Computed values

anisotropic Eliashberg theory in r2SCAN gives AuCu3-type ThSn₃ an anisotropic Migdal–Eliashberg critical temperature Tc calculated with r²SCAN of 3.1 K. As measured, it has a superconducting temperature of 3.33 K (L1_2).
anisotropic Eliashberg theory in r2SCAN predicts that Y₂Zr₂TcH₆ [I4/mmm] has an anisotropic Migdal–Eliashberg critical temperature Tc calculated with r²SCAN of 0.0 K.
anisotropic Eliashberg theory in r2SCAN gives LiMg2Al2B10 [P6/mmm] an anisotropic Migdal–Eliashberg critical temperature Tc calculated with r²SCAN of 17.0 K.
anisotropic Eliashberg theory in r2SCAN predicts that cubic TaC has an anisotropic Migdal–Eliashberg critical temperature Tc calculated with r²SCAN of 11.7 K. In the lab, TaC (Fm-3m) shows a superconducting temperature of 10 K (NaCl structure, approximate).
anisotropic Eliashberg theory in r2SCAN predicts that TlCu4S3 [P4/mmm] has an anisotropic Migdal–Eliashberg critical temperature Tc calculated with r²SCAN of 0.3 K.
anisotropic Eliashberg theory in r2SCAN predicts that SrMg₆Cd₂ [P4/mmm] has an anisotropic Migdal–Eliashberg critical temperature Tc calculated with r²SCAN of 0.0 K.
anisotropic Eliashberg theory in r2SCAN predicts that La2RhBi4 [P-4m2] has an anisotropic Migdal–Eliashberg critical temperature Tc calculated with r²SCAN of 7.1 K.
anisotropic Eliashberg theory in r2SCAN gives D022 TaPd3 [I4/mmm] an anisotropic Migdal–Eliashberg critical temperature Tc calculated with r²SCAN of 0.0 K.
anisotropic Eliashberg theory in r2SCAN gives LaPdIn [P-62m] an anisotropic Migdal–Eliashberg critical temperature Tc calculated with r²SCAN of 7.9 K.
anisotropic Eliashberg theory in r2SCAN gives Sc4PbCBi [I4mm] an anisotropic Migdal–Eliashberg critical temperature Tc calculated with r²SCAN of 0.0 K.
anisotropic Eliashberg theory in r2SCAN predicts that Zr₂TiMoGa₂ [Immm] has an anisotropic Migdal–Eliashberg critical temperature Tc calculated with r²SCAN of 1.0 K.
anisotropic Eliashberg theory in r2SCAN gives SrPtAl₂ [Cmcm] an anisotropic Migdal–Eliashberg critical temperature Tc calculated with r²SCAN of 0.2 K.
anisotropic Eliashberg theory in r2SCAN gives MoZnAl2 [I4/mmm] an anisotropic Migdal–Eliashberg critical temperature Tc calculated with r²SCAN of 0.7 K.
anisotropic Eliashberg theory in r2SCAN predicts that Cu3Tl2In2Ga8 [I4/mmm] has an anisotropic Migdal–Eliashberg critical temperature Tc calculated with r²SCAN of 3.3 K.
anisotropic Eliashberg theory in r2SCAN predicts that NbZnAl₂ [P4/mmm] has an anisotropic Migdal–Eliashberg critical temperature Tc calculated with r²SCAN of 0.9 K.
anisotropic Eliashberg theory in r2SCAN gives CaPdSi₃ [Cmm2] an anisotropic Migdal–Eliashberg critical temperature Tc calculated with r²SCAN of 2.2 K.